* hydroxylated anatase TiO2(001) surface (4.7 terminal OH/nm²), C atom (bonded to H and 2 N; C-N 1.33 to 1.34 Å) of intact adsorbed 1,2,4-triazole, 0.78 nm⁻² coverage: PBEsol ΔSCF on r2SCAN+rVV10 geometries (remark: not checked against measurements; the real surface's full reconstruction is left out) core-level C 1s binding-energy shift (relative to C bonded to H and 2 N in gaseous triazole, 1.32 and 1.36 Å from its heavy neighbours) -0.32 eV
* surface-hydroxylated m-ZrO2(-111) (4.5 OH_br/nm²), C atom (bonded to 2 H, C and P) of intact adsorbed BuPO3H2, 0.75 nm⁻² coverage: r2SCAN ΔSCF on r2SCAN+rVV10 geometries (remark: not checked against measurements; at best metastable, as a reacted form is lower) core-level C 1s binding-energy shift (relative to C bonded to 2 H, C and P in gaseous BuPO3H2) -0.85 eV, initial-state part of the C 1s shift (relative to C bonded to 2 H, C and P in gaseous BuPO3H2) 0.05 eV, final-state (screening) part of the C 1s shift (relative to C bonded to 2 H, C and P in gaseous BuPO3H2) -0.90 eV
* wurtzite ZnO(10-10) bearing 11.9 F per nm² after fluorination, C atom (bonded to H, O and 2 C) of intact adsorbed iPrOH, 0.75 nm⁻² coverage: HSE06 ΔSCF on r2SCAN+rVV10 geometries (remark: not checked against measurements; the surface is metastable, as it has a lower form; a bond of the surface opens) core-level C 1s binding-energy shift (relative to C bonded to H, O and 2 C in gaseous iPrOH) 1.12 eV
* bare C54-TiSi2(001), C atom (in C3H9Si; bonded to 3 H and Si; one of 2 alike) of reacted SiMe3F (split into C3H9Si (on Si and Ti) and F (on Ti)), coverage 0.64 per nm²: PBEsol ΔSCF on r2SCAN+rVV10 geometries (remark: not checked against measurements; the thin slab distorts; the surface is metastable, as it has a lower form; other products may be lower) core-level C 1s binding-energy shift (relative to C bonded to 3 H and Si in gaseous SiMe3F, after adding the adsorbate-free surface's work function) -1.92 eV
* clean β-Si3N4(0001) surface, C atom (in CHF; bonded to H and F, and to N of the surface) of reacted CHF3 (split into CHF (on N) and 2 × F (on Si)), 0.67 nm⁻² coverage: r2SCAN ΔSCF on r2SCAN+rVV10 geometries (remark: not checked against measurements; the surface is metastable, as it has a lower form; other products may be lower; less sure, as electrons probably drifted into a level that the hole pulls down) core-level C 1s binding-energy shift (relative to C bonded to H and 3 F in gaseous CHF3) -5.03 eV, final-state (screening) part of the C 1s shift (relative to C bonded to H and 3 F in gaseous CHF3) -3.75 eV
* amorphous Al2O3 with 7.2 F atoms/nm², C atom (bonded to 2 F and C; C-F 1.30 Å, C-C 1.33 Å) of intact adsorbed hexafluorobutadiene, 0.90 nm⁻² coverage: r2SCAN ΔSCF on r2SCAN+rVV10 geometries (remark: not checked against measurements; one small patch, and a learned potential made the glass; the surface is metastable, as it has a lower form) core-level C 1s binding-energy shift (relative to C bonded to 2 F and C in gaseous C4F6) 0.78 eV, initial-state part of the C 1s shift (relative to C bonded to 2 F and C in gaseous C4F6) 1.53 eV, final-state (screening) part of the C 1s shift (relative to C bonded to 2 F and C in gaseous C4F6) -0.75 eV
* α-quartz SiO2(0001) with a geminal silanol surface concentration of 9.7 × 10¹⁴ cm⁻², C atom (in a molecule with no bond to the surface; bonded to 3 H and C; one of 2 alike) of intact adsorbed iPrOH, 0.70 nm⁻² coverage: PBEsol ΔSCF on r2SCAN+rVV10 geometries (remark: not checked against measurements) core-level C 1s binding-energy shift (relative to C bonded to 3 H and C in gaseous iPrOH, a mean over 2 such atoms) -0.38 eV
* hydroxylated β-Ga2O3(010), with 5.8 terminal OH and 5.8 bridging OH per nm², C atom (in C11H25HfN3; bonded to 3 H and N; C-N 1.45 Å; one of 5 alike) of reacted HfCp(NMe2)3 (turned into C11H25HfN3 (with H2 from the slab, on O)), coverage 0.73 per nm²: PBEsol ΔSCF on r2SCAN+rVV10 geometries (remark: not checked against measurements; other products may be lower) core-level C 1s binding-energy shift (relative to C bonded to 3 H and N in gaseous HfCp(NMe2)3) 0.15 eV
* clean Cu(111), C atom (in C10H14CuO4; bonded to 3 H and C; one of 4 alike) of the adsorbed product of the step Cu(acac)2 → Cu(acac)* + acac*, 1.14 nm⁻² coverage: PBEsol ΔSCF on r2SCAN+rVV10 geometries (remark: not checked against measurements; the product may have lower forms; the hole is probably overscreened in this small cell) core-level C 1s binding-energy shift (relative to C bonded to 4 H in gaseous CH4, after adding the adsorbate-free surface's work function) -1.14 eV
* bare monoclinic HfO2(001), C atom (bonded to 3 C, and to Hf of the surface) of intact adsorbed Ru(EtCp)2, coverage 0.95 per nm²: r2SCAN ΔSCF on r2SCAN+rVV10 geometries (remark: not checked against measurements; the surface is metastable, as it has a lower form; partly dissociated, with a bond stretched by over 18%; a bond of the surface opens; less sure, as electrons probably drifted into a level that the hole pulls down) core-level C 1s binding-energy shift (relative to C bonded to 3 C and Ru in gaseous Ru(EtCp)2) -0.11 eV, final-state (screening) part of the C 1s shift (relative to C bonded to 3 C and Ru in gaseous Ru(EtCp)2) -1.25 eV
* bare Ru(0001), C atom (bonded to 3 H and C; one of 2 alike) of intact adsorbed HNEt2, coverage 0.99 per nm²: PBEsol ΔSCF on r2SCAN+rVV10 geometries (remark: not checked against measurements) core-level C 1s binding-energy shift (relative to C bonded to 3 H and C in gaseous HNEt2, after adding the adsorbate-free surface's work function) -0.81 eV
* 4H-SiC (P6_3mc), C-on-Si antisite defect complexed with Ge replacing Si, 4H polytype, charge 0, on the Si site with 4 C at 1.89 to 1.90 Å and the Si site with 4 C at 1.88 to 1.89 Å, atom: C with 4 C at 1.65 to 1.68 Å, part of the defect: HSE06 ΔSCF on r2SCAN geometries (remark: such values missed their lab check) core-level C 1s binding-energy shift (relative to the mean over C's sites in the perfect crystal) 3.47 eV